First-principles data

When the reaction PCl3(g) → PCl2* + Cl* (dissociative adsorption) at two bonded surface atoms (bare Ge and bare Ge) on otherwise H-passivated Ge(110) surface (1.36 nm² cell) is calculated with r2SCAN+rVV10, the d(P–Ge) at the TS (bond formed) is 2.89 Å, the d(Cl–Ge) at the TS (bond formed) is 2.34 Å, the d(P–Cl) at the TS (bond cleaved) is 2.53 Å and the lower bound on ν$_{imag}$ at the transition state is 154 cm⁻¹.